According to r²SCAN, cobalt iridium germanide (CoIrGe₄) [P4/mmm] has a bulk modulus of 147 GPa.
According to r²SCAN, lanthanum gold silicide (LaAuSi) [P6₃/mmc] has a bulk modulus of 95 GPa.
According to r²SCAN, Ba₁₂Au₆In intermetallic [Im3̄] has a bulk modulus of 16 GPa.
According to r²SCAN, tantalum nickel phosphide (TaNiP₈) [P3̄1c] has a bulk modulus of 138 GPa.
Experiment gives AlCsSiO4 (Pna21) a bulk modulus of 42 GPa (ABW framework type zeolite, orthorhombic, 298 K, third-order Birch-Murnaghan fit, synchrotron powder X-ray diffraction). At the r²SCAN level, ABW-type AlCsSiO₄ shows a bulk modulus of 52 GPa.
At the r2SCAN+rVV10 level, Sr3Ca4Bi4 [Immm] shows a bulk modulus of 33 GPa.
According to r²SCAN, NbNi6Zn5 [P2/m] has a bulk modulus of 174 GPa.
At the r²SCAN level, MgZr4C3 [R-3m] shows a bulk modulus of 124 GPa.
According to r²SCAN, platinum vanadium selenide (Pt₃V₂Se₈) [Pbam] has a bulk modulus of 34 GPa.
At the r2SCAN+rVV10 level, Sr₂SiSe₄ [P2₁/m] shows a bulk modulus of 36 GPa.
According to r²SCAN, CrPd₂Au₆ intermetallic [C2/m] has a bulk modulus of 154 GPa.
According to r2SCAN+rVV10, Sn₂TeS₆ [P3̄1m] has a bulk modulus of 33 GPa.
According to r²SCAN, Ta₂AuAl intermetallic [I4/mmm] has a bulk modulus of 191 GPa.
According to r²SCAN, Y₄TeSe₂S [P2/m] has a bulk modulus of 78 GPa.
At the r2SCAN+rVV10 level, InCr2Te4 [Fd-3m] shows a bulk modulus of 53 GPa.
At the r²SCAN level, RuZn₃ intermetallic [I4/mmm] shows a bulk modulus of 152 GPa.
At the r²SCAN level, lutetium indium oxide (Lu₅In₃O) [I4/mcm] shows a bulk modulus of 71 GPa.
At the r²SCAN level, InV₄C₂As [P6̄m2] shows a bulk modulus of 160 GPa.
According to r²SCAN, potassium zinc beryllium fluoride (KZnBe₃F₉) [P6̄c2] has a bulk modulus of 53 GPa.
According to r2SCAN+rVV10, Sr₃GeBr₂ [Immm] has a bulk modulus of 28 GPa.
According to r²SCAN, copper aluminum zirconium sulfide (CuAlZrS₄) [Imma] has a bulk modulus of 90 GPa.
At the r2SCAN+rVV10 level, C₁₂H₈CoN₄O₂ [P2₁/c] shows a bulk modulus of 27 GPa.
According to r²SCAN, Ag₄AuAl intermetallic [Cmmm] has a bulk modulus of 116 GPa.
At the r²SCAN level, calcium silver gallium fluoride (Ca₂AgGaF₈) [Cmmm] shows a bulk modulus of 74 GPa.
According to r²SCAN, melilite-type Be₂Gd₂GeO₇ has a bulk modulus of 163 GPa.
According to r2SCAN+rVV10, La₃SbSe₂ [P3̄m1] has a bulk modulus of 68 GPa.
At the r²SCAN level, niobium nickel boride (NbNi₂B₂) [I4/mmm] shows a bulk modulus of 284 GPa.
At the r2SCAN+U level, Ca₂FeAl₂Si₃O₁₃H [P2₁/m] shows a bulk modulus of 120 GPa.
At the r²SCAN level, BaCu2Si [P63/mmc] shows a bulk modulus of 65 GPa.
According to r2SCAN+rVV10, C22H42Si2 [P-1] has a bulk modulus of 10 GPa.
At the r2SCAN+U level, calcium manganese oxide (Ca₄MnO₅) [I4/m] shows a bulk modulus of 123 GPa.
According to r²SCAN, ordered Sr₀.₅Ca₀.₅Mg₂ [F4̄3m] has a bulk modulus of 29 GPa.